Compound, Space group, Case, Method, Result
Cu2AgCo9, P-1, -, DFT-HSE06, total magnetic moment per atom 1.43 μB per atom
Bi2CoZr3Hf3, P-62m, +0.5% (0001) biaxial strain, DFT-r2SCAN, DOS within ~0.2 eV of EF 0.649 states/eV per atom; strain energy 0.594 meV per atom; mean biaxial stress (tension positive) 1.056 GPa